Simulation summary

regular Zn atom (as a self-trapping site) near the interface of amorphous Al2O3 on amorphous InGaZn4O7, a-InGaZn4O7 side, 0.4 Å from interface 2, site with 4 O nearest neighbors by HISS (remark: one site in one model; shallow levels aren't counted) -> equilibrium charge state over the entire bandgap of amorphous InGaZn4O7 0.00 e